Simulation summary

According to DFT-PBEsol, HgZn3Se2Te2 in Pmm2 (+1.5% uniaxial strain along [100]) has an effective mass of electrons of 0.04 m_e.

At the LDA+SOC level, an ultrathin sheet of LiBiBr4 (+0.5% biaxial strain in its plane) shows an effective mass of electrons of 0.48 m_e.

At the DFT-PBE level, LaBiS3 in P3m1 shows an effective mass of electrons of 0.56 m_e.

At the rev-vdW-DF2 level, Ge2SbScTe5 in P3m1 (remark: doubtful) shows an effective mass of electrons of 0.53 m_e.

According to DFT (LDA), InAlZnO4 in R3m (+2% biaxial strain in the (0001) plane) has an effective mass of electrons of 0.24 m_e.

At the DFT-PBE level, AlNO4 in P3121 shows an effective mass of electrons of 0.58 m_e.

At the DFT-PBE level, Ba2SnTiO6 in P4/mmm (+0.5% biaxial strain in the (110) plane) shows an effective mass of electrons of 0.28 m_e.

According to DFT-PBE, ordered In0.6Al0.4N in R3m has an effective mass of electrons of 0.08 m_e.